DFT results

With HSE06 ΔSCF on r2SCAN+rVV10 geometries, we obtain for a C atom (in a molecule with no bond to the surface; bonded to 2 H and 2 C; one of 2 alike) of intact adsorbed BuPO3H2 on amorphous SiO2 with 4.1 OH per nm² (coverage 0.69 per nm²) (remark: its lab check passed, but had no case like this; one small patch, and a learned potential made the glass; the surface is metastable, as it has a lower form) a binding energy E_b of the carbon 1s level with respect to the vacuum level of the surface without adsorbates (calibrated to one measured line) of 290.01 eV.
Calculations on the gas-phase reaction Mo(CO)5(thf) → Mo(CO)4(thf) + CO (thf: tetrahydrofuran) with a collision-limit estimate on ωB97M(2)//PBE0-D3(BJ) (remark: not checked against measurements) yield an upper bound on log10(k∞/s⁻¹) at 200 °C of 2.4, an upper bound on log10(k∞/s⁻¹) at 300 °C of 5.2 and an upper bound on log10(k∞/s⁻¹) at 400 °C of 7.1.
With one-shot HSE06 on r2SCAN+rVV10 orbitals and geometries, we obtain for a free-standing (100) film of 6 cation layers cut from monoclinic (P21/c) Hf0.5Zr0.5O2 (Hf and Zr in alternate planes, with 1 × (3 O replaced by 2 N) on each face per 27 Å² cell) (remark: not checked against measurements) a specific surface energy (mean of both faces, relative to the crystal and free NH3 and H2O at 0 K) of 4.38 J/m2, a total energy referenced to the monoclinic (P21/c) bulk crystal and isolated NH3 and H2O at T = 0 K of 1250.1 meV per cation, a substitution energy relative to the bare film per 3 O replaced with 2 N, with NH3 as reactant and H2O as product (negative if favourable) of 4.558 eV and a Δ(E_vac − E_VBM) relative to the bare film (bulk VBM, mean of the two faces) of -1.88 eV.
Calculations on Ir_3 on clean MgO(100) (lowest-energy flat-lying configuration) with r2SCAN+rVV10 yield a minimum Ir–Ir distance within the cluster of 2.34 Å, a shortest bond length to surface O of 2.01 Å, a net Bader charge of the cluster of -0.83 e, a m_s of the cluster (Hirshfeld, net) of 2.8 μB and a cluster adhesion energy referenced to the unrelaxed gas-phase cluster in its supported shape (positive means bound) of 4.16 eV.